We ran r²SCAN on Ca24MnRu5O36 (P-3) and found that its shear modulus is 62 GPa and its Young's modulus is 158 GPa.

We ran r²SCAN on TiSrO₃ (R3̄, no. 148) and found that its shear modulus is 54 GPa and its Young's modulus is 143 GPa. When TiSrO3 (Pm-3m) is measured, the Young's modulus is 267 GPa. When TiSrO3 (cubic perovskite, Pm-3m) is measured, the shear modulus is 117 GPa.